{"formula": "SnCd₄GeO₈", "sg": "No. 12", "xc": "MACE-MPA-0 (machine-learned potential)", "atomic volume [Å^3/atom]": 13.9}